Computed values

| Crystal | Space group | Case | Method | Remark | Result |
|---|---|---|---|---|---|
| Ag-Sn-Bi compound AgSn2Bi3 | Cc | - | N12 | - | average DOS within approximately ±0.4 eV of the Fermi level 0.241 states/eV per atom |
| In3NAs2 | P3m1 | same cell size and shape as In3NP2 | DFT (LDA) | - | average DOS within approximately ±0.4 eV of the Fermi level 0.096 states/eV per atom |
| TiTa2AlC2 | P63/mmc | on the lattice of TiMo2AlC2 | DFT-PBEsol | - | average DOS within approximately ±0.4 eV of the Fermi level 0.253 states/eV per atom |
| Al3Ni2Pt2Co4Si | Fmm2 | - | DFT-PBEsol | - | average DOS within approximately ±0.4 eV of the Fermi level 1.093 states/eV per atom; GH 26.54 GPa; isotropic Young's modulus in the Voigt–Reuss–Hill (VRH) scheme 75.41 GPa; frequency of the highest optical mode at Γ in the computed cell 436.4 cm^-1; maximum spin magnetic moment on a single atom 0.510 μB; E_mix (ref. Co2PtNiSi2 and Co2PtNiAl2, both P-4m2) -7.410 meV per atom |
| Y-Ni-Sn compound YNi4Sn | Cmmm | - | SCAN+rVV10 | - | average DOS within approximately ±0.4 eV of the Fermi level 0.752 states/eV per atom |
| La6SbPSe4 | C2/m | - | DFT-HSE06 | - | average DOS within approximately ±0.4 eV of the Fermi level 0.378 states/eV per atom |
| Sr-Y-Ga compound SrYGa4 | F-43m | - | AM05 | - | average DOS within approximately ±0.4 eV of the Fermi level 0.494 states/eV per atom |
| Hf-Mn-Fe-Al compound HfMnFe6Al4 | C2/m | - | DFT-r2SCAN | doubtful: it relaxed to a cell whose proportions differ from the given one's by over 8% | average DOS within approximately ±0.4 eV of the Fermi level 0.674 states/eV per atom; spin polarization around the Fermi energy -47.15 %; GH 62.80 GPa; isotropic Young's modulus in the Voigt–Reuss–Hill (VRH) scheme 159.3 GPa; frequency of the highest optical mode at Γ in the computed cell 372.9 cm^-1; maximum spin magnetic moment on a single atom 3.413 μB |
| Ta-Cr-Rh compound Ta2CrRh9 | P-3m1 | - | DFT-r2SCAN | - | average DOS within approximately ±0.4 eV of the Fermi level 0.806 states/eV per atom; spin polarization around the Fermi energy 21.91 %; maximum spin magnetic moment on a single atom 2.904 μB |
| Hf-Fe-Co-Pt compound Hf3FeCo2Pt6 | C2/m | - | r²SCAN+rVV10 | - | average DOS within approximately ±0.4 eV of the Fermi level 0.459 states/eV per atom; spin polarization around the Fermi energy -56.50 %; maximum spin magnetic moment on a single atom 2.680 μB |
| tantalum niobium aluminum boride TaNb2AlB8 | P6/mmm | - | DFT-PBEsol | - | average DOS within approximately ±0.4 eV of the Fermi level 0.239 states/eV per atom; GH 173.1 GPa; isotropic Young's modulus in the Voigt–Reuss–Hill (VRH) scheme 424.9 GPa; elastic stiffness c11 592.3 GPa; elastic stiffness c12 77.25 GPa; elastic stiffness c13 146.3 GPa |
| Mg2RhAl3 | P63/mmc | - | WC | - | average DOS within approximately ±0.4 eV of the Fermi level 0.382 states/eV per atom |